DFT results

ωB97M-V//ωB97X-D3(BJ) predicts that gaseous BEtCl2 (name: dichloro(ethyl)borane) (remark: the ion is at best metastable) has a B 2p character of the excess-electron orbital in the relaxed anion of 54 %, a Cl 3p character of the excess-electron orbital in the relaxed anion of 18 %, a B 2s character of the excess-electron orbital in the relaxed anion of 12 %, a proportion of the additional electron's orbital in the relaxed negative ion not described by the free atoms' occupied shells of 10 % and a root-mean-square orbital radius r$_{rms}$ of the excess electron (relaxed anion) of 1.9 Å.